| Crystal | Space group | Method | Remark | E_mix (ref. Pd₃AgCu₄In₄ and Pd₃AgAu₄In₄, both P3m1) [meV/atom] |
|---|---|---|---|---|
| Pd3AgCuAu3In4 | P3m1 | DFT-PBEsol | doubtful: the cell and its end members may not have kept one structure | -7.652 |